{"compound": "Hf2CrN3", "space_group": "Immm", "method": "MACE-MPA-0 (machine-learned potential)", "lowest zone-centre optic mode frequency (negative when imaginary) [1/cm]": 105.7}
{"compound": "Sr2SnGe2", "space_group": "P4/mbm", "system": "point defect V_Ge[0], 30-atom supercell", "method": "BEEF-vdW", "average DOS within approximately ±0.4 eV of the Fermi level [states/eV per atom]": 0.448}
{"compound": "La6As2SbBi3", "space_group": "P-1", "system": "point defect Te_Bi (site 2 of 2), on 1 of 9 sublattice sites", "method": "vdW-DF2", "remark": "doubtful: it includes the strain energy of another functional's geometry", "energy of substitution [eV]": -1.5}
{"compound": "(101) Ti5MnRh4 surface", "space_group": "P4/mmm", "system": "d_slab = 5.8 Å", "method": "HSE06 hybrid DFT", "average DOS within approximately ±0.2 eV of the Fermi level [states/eV per atom]": 0.540}